{"compound": "Ga2TeS", "space_group": "P4/mmm", "method": "r2SCAN", "min. optical phonon freq. at Γ (imag. as negative) [cm-1]": -141.9}
{"compound": "LaAgBiF", "space_group": "P4/nmm", "method": "HSE06", "calculated direct gap Eg,dir [eV]": 0.370}
{"compound": "HfZr₄N₅", "space_group": "I4/mmm, #139", "method": "LDA", "heat of formation [eV per atom]": -2.44}
{"compound": "TiTa₂NbS₈", "space_group": "P2/m, #10", "system": "sheared by +1.8% between the [100] and [001] axes", "method": "r2SCAN-L", "calculated VBM–CBM gap [eV]": 0.00}
{"compound": "Gd₂BiO₂", "space_group": "I4/mmm, #139", "system": "(001) biaxial strain, ε = -2%", "method": "HSE06", "calculated VBM–CBM gap [eV]": 0.00}
{"compound": "Pb₄CdS₄Te", "space_group": "I4/m, #87", "method": "PBEsol", "V/N [Å3/atom]": 26.1}
{"compound": "Sc2Co3Ga", "space_group": "R-3m", "method": "PBEsol+DMFT", "max. long-lived d moment (PM state) [Bohr magnetons]": 0.293, "max. d-shell μ_inst [Bohr magnetons]": 1.450, "m*/m_band": 1.419}
{"compound": "CaNiPt₃S₅O₃", "space_group": "Cm, #8", "method": "HISS", "remark": "not the ground state", "largest local magnetic moment (spin contribution) [Bohr magnetons]": 1.615}
{"compound": "CuSiO₃", "space_group": "Pmma, #51", "method": "LDA", "remark": "not the ground state", "net magnetization [μ_B/atom]": 0.20}
{"compound": "Ag₂CdSiS₂Se₂", "space_group": "C2, #5", "system": "(001) biaxial strain, ε = +0.8%", "method": "mBJ", "conduction-band effective mass [m₀]": 0.25}
{"compound": "Mg₅Hf₃", "space_group": "I4/mmm, #139", "method": "r2SCAN", "heat of formation [eV per atom]": 0.19}
{"compound": "Hf₄Nb₄Mo", "space_group": "I4/mmm, #139", "system": "uniaxial strain ∥ [100]: +2.4%", "method": "r2SCAN", "cell length c [angstrom]": 3.330, "ρ [g/cm3]": 11.14, "average nearest-neighbor distance [angstrom]": 2.811, "minimum first-shell distance around Mo [angstrom]": 2.823, "d_max from Mo to its first coordination shell [angstrom]": 2.823, "average lateral strain [%]": -0.721}